Ga vacancy with added 2 H near the interface of Si3N4 on the polar faces of Al0.25Ga0.75N, in the Al0.25Ga0.75N layer, 3.2 Å from its metal-polar (0001) boundary with Si3N4 (interface 1) by HSE06 (remark: one site in one model; shallow levels aren't counted) → stable charge state at the VBM of Al0.25Ga0.75N 2 e, q(EF = E_CBM), Al0.25Ga0.75N -1 e